Computed values

S at the Σ3 (112)[1-10] symmetric tilt grain boundary in fcc Ir, most stable interstitial site, one solute atom per 0.72 nm² | r2SCAN (remark: this method missed its lab check) | E<sub>seg</sub> relative to a substitutional site in bulk Ir (negative if bound) -0.46 eV